Simulation summary

| Compound | Space group | System | Functional | Displacement of Li from the lattice site [Å] |
|---|---|---|---|---|
| rutile SnO₂ | P4₂/mnm | substitutional lithium on the tin site (LiSn), charge -3 | r2SCAN | 0.00 |
| β-Ga2O3 | C2/m | Li on Ga's site, tetrahedral Ga site, charge -2 | r2SCAN | 0.02 |
| 4H-SiC | P6₃mc | substitutional lithium on the silicon site (LiSi), 4H polytype, quasi-cubic (k) Si site, charge -3 | r2SCAN | 0.01 |